First-principles data

Task: estimate the HSE06 result for the Si–Si complex (Si_Hf–Si_Hf) in hafnon (HfSiO4) (charge +2, spin 1, about C1 symmetry, nucleus: Si with 4 O at 1.60 to 1.70 Å, 1.7 Å from the atom with the most spin) (remark: the isotropic part lacks core polarization).
Answer: smallest-magnitude principal value of the ²⁹Si hyperfine tensor 15.5 MHz, ²⁹Si A-tensor principal component of second-largest magnitude 16.6 MHz and ²⁹Si HF tensor principal value A_ii (largest in magnitude) 17.3 MHz

Task: estimate the HSE06 result for the Sc–B complex (Sc_Si–B_Si) in 4H-SiC (4H polytype, charge -1, spin 1/2, on the hexagonal site of Si and the quasi-cubic site of Si, about Cs symmetry, nucleus: Si with 4 C at 1.87 to 1.89 Å, 4.53 Å from the atom with the most spin, mean of 2 alike) (remark: the isotropic part lacks core polarization).
Answer: smallest-magnitude principal value of the ²⁹Si hyperfine tensor -6.67 MHz, ²⁹Si A-tensor principal component of second-largest magnitude -6.94 MHz and ²⁹Si HF tensor principal value A_ii (largest in magnitude) -13.0 MHz

Task: estimate the HSE06 result for interstitial Ir in β-Si3N4 (P63/m) (charge +2, spin 1/2, about Ci symmetry, nucleus: Si with 4 N at 1.71 to 1.76 Å, 3.51 Å from the atom with the most spin, mean of 2 alike) (remark: the isotropic part lacks core polarization).
Answer: smallest-magnitude principal value of the ²⁹Si hyperfine tensor 3.33 MHz, ²⁹Si A-tensor principal component of second-largest magnitude 4.33 MHz and ²⁹Si HF tensor principal value A_ii (largest in magnitude) 4.89 MHz

Q: What does HSE06 give for the Se–In complex (Se_Si–In_Si) in Si-I (charge 0, spin 1/2, about C3v symmetry, nucleus: Si with 4 Si at 2.35 to 2.36 Å, 3.86 Å from the atom with the most spin, mean of 3 alike) (remark: probably depends on the cell's size; the isotropic part lacks core polarization)?
A: The smallest-magnitude principal value of the ²⁹Si hyperfine tensor is -12.7 MHz, the ²⁹Si A-tensor principal component of second-largest magnitude is -12.9 MHz and the ²⁹Si HF tensor principal value A_ii (largest in magnitude) is -14.9 MHz.

Task: estimate the HSE06 result for Ga on Si's site next to a vacancy of Si in zinc-blende SiGe (F-43m) (an ordered alloy, charge 0, spin 1/2, about C1 symmetry, nucleus: Si with 4 Ge at 2.39 to 2.42 Å, 6.0 Å from the atom with the most spin) (remark: the isotropic part lacks core polarization).
Answer: smallest-magnitude principal value of the ²⁹Si hyperfine tensor -10.4 MHz, ²⁹Si A-tensor principal component of second-largest magnitude -10.8 MHz and ²⁹Si HF tensor principal value A_ii (largest in magnitude) -21.5 MHz

Q: What does HSE06 give for the La–F complex (La_Zr–F_O) in zircon (ZrSiO4) (charge +1, spin 1/2, about C1 symmetry, nucleus: Si with 4 O at 1.60 to 1.65 Å, 1.65 Å from the atom with the most spin) (remark: the defect's images may have set the spin's place; the isotropic part lacks core polarization)?
A: The smallest-magnitude principal value of the ²⁹Si hyperfine tensor is 22.5 MHz, the ²⁹Si A-tensor principal component of second-largest magnitude is 25.0 MHz and the ²⁹Si HF tensor principal value A_ii (largest in magnitude) is 25.7 MHz.

Q: What does HSE06 give for the Sn–S complex (Sn_Si–S_O) in low quartz (SiO2) (charge +3, spin 1/2, about C1 symmetry, nucleus: Si with 4 O at 1.57 to 1.75 Å, 2.95 Å from the atom with the most spin) (remark: the isotropic part lacks core polarization)?
A: The smallest-magnitude principal value of the ²⁹Si hyperfine tensor is 1.40 MHz, the ²⁹Si A-tensor principal component of second-largest magnitude is 2.34 MHz and the ²⁹Si HF tensor principal value A_ii (largest in magnitude) is 2.74 MHz.

Q: What does HSE06 give for the N–Si complex (N_i–Si_Hf) in monoclinic HfO2 (P21/c) (charge +2, spin 1/2, about C1 symmetry, nucleus: Si with 4 O at 1.64 to 1.85 Å and 1 N at 1.78 Å, part of the defect, 1.78 Å from the atom with the most spin) (remark: the isotropic part lacks core polarization)?
A: The smallest-magnitude principal value of the ²⁹Si hyperfine tensor is 24.2 MHz, the ²⁹Si A-tensor principal component of second-largest magnitude is 26.1 MHz and the ²⁹Si HF tensor principal value A_ii (largest in magnitude) is 27.2 MHz.

Task: estimate the HSE06 result for a Ni dopant on a Si site in Si2N2O (Cmc21) (charge -1, spin 3/2, about C1 symmetry, nucleus: Si with 1 O at 1.63 Å and 3 N at 1.69 to 1.73 Å, 3.05 Å from the atom with the most spin) (remark: the isotropic part lacks core polarization).
Answer: smallest-magnitude principal value of the ²⁹Si hyperfine tensor 0.12 MHz, ²⁹Si A-tensor principal component of second-largest magnitude -0.62 MHz and ²⁹Si HF tensor principal value A_ii (largest in magnitude) -1.45 MHz